Computed values

Crystal	Symmetry	System	Method	Result
Co₂Fe₃Ni₂	R3m, #160	at the lattice parameters of Co₂Pd₃Ni₂	DFT-PBEsol	average nearest-neighbour interatomic distance 2.554 Å; mean distance between the iron site and the 12 closest atoms 2.608 Å
Ba₂MnAl₂O₆	R3̄m, #166	-	DFT-PBEsol	mean atomic volume 14.8 Å³ per atom